* 180° domain wall on the (100) plane of Pca2_1 Hf0.5Zr0.5O2, with the tetragonal pattern kept and the polar layers in register, cations ordered in planes that alternate along c: HSE06 on r²SCAN+rVV10 geometries (remark: not checked against measurements) calculated band gap E_g (of a single domain, on the supercell's k-mesh) 5.62 eV, calculated band gap E_g (with the walls, on the supercell's k-mesh) 5.33 eV, valence band maximum referenced to the monodomain VBM 0.18 eV, conduction-band edge shift relative to a single domain -0.12 eV
* tetragonal ZrO2 in P42/nmc with La at 6.25% and Si at 3.12% of the cation sites and O vacancies at 1.56% of the O sites for charge neutrality, 0 GPa, Zr29La2SiO63 quasirandom supercell, single configuration: DFT (LDA) (remark: not checked against measurements) calculated band gap E_g (counting any defect levels) 3.99 eV
* monoclinic Hf0.5Zr0.5O2 (P21/c) alloyed with Ga and Ta at 6.25% and 6.25% of the metal sites, respectively, 0 GPa, Hf14Zr14Ga2Ta2O64 quasirandom supercell, single configuration: DFT-HSE06 (remark: not checked against measurements) calculated band gap E_g (counting any defect levels) 5.22 eV
* anatase TiO2 with 4 Hf for Ti in 8 formula units, one quasi-random cell, stress-free, space group P21: DD-PBE0 on r²SCAN+rVV10 geometries (remark: not checked against measurements) calculated band gap E_g 4.04 eV